{"formula": "(10-10) w-boron arsenide surface", "case": "slab: large", "xc": "the study of adsorption in HSE06 (starting from r2SCAN's structures)", "E_ads of CO (HSE06) [eV]": -1.19}
{"formula": "Au6Mg9Pt", "sg": "Pm-3m", "xc": "DFT (r2SCAN)", "average volume per atom [A^3/atom]": 17.6}